DFT results

crystal  system  functional  remark  thermodynamic transition level ε(-1/-2) referenced to the valence band maximum of monoclinic HfO2 [eV]
O vacancy with added NH near the interface of monoclinic HfO2(001) on amorphous SiO2  0.7 Å inside the m-HfO2 layer, measured from interface 1  HISS  one site in one model; a metastable level in HSE06; the passivant doesn't stay bonded at the defect; the same calculation in HSE06 missed its lab check  5.29